[BEEF-vdW on rev-vdW-DF2 geometries] clean copper (111) surface, ordered monolayer of the phosphonic acid C18H39O3P (R-PO(OH)2 → RPO3H* + ½ H2, R = octadecyl), areal density 3.64 nm⁻², 1-molecule supercell (remark: not checked against measurements): monolayer formation energy per molecule from the uncoated substrate and the vapor (negative values favorable) = -1.87 eV, bare-substrate work function = 4.98 eV